{"compound": "Ag/Pt(111) (single adatom, 1.5% biaxial compression)", "method": "r2SCAN+rVV10", "remark": "the program warned about an electronic state", "shortest interatomic distance to Pt at the equilibrium adsorption site (lowest in energy) [Å]": 2.70, "h_ad at the global-minimum site (zero at the clean surface's outermost atom) [Å]": 2.16, "net atomic charge from Bader analysis at the most stable site [e]": 0.35, "magnitude of the Hirshfeld atomic spin population N↑ − N↓ of the adatom at the minimum-energy site [Bohr magnetons]": 0.00, "energy in the hcp hollow less that in the fcc hollow [eV]": 0.037}